Computed values

near-interface oxygen vacancy in the a-HfO$_2$/a-In$_2$O$_3$ stack with 2 La substituted for 2 Hf next to the vacancy, at a depth of 5.4 Å in amorphous HfO$_2$ from interface 1 by HISS (remark: one site in one model; a metastable level in HSE06; involves a charge at which the stack's own anions bond to each other; the same calculation in HSE06 missed its lab check) → (+2/+1) charge transition level above the VBM of amorphous In$_2$O$_3$ 2.41 eV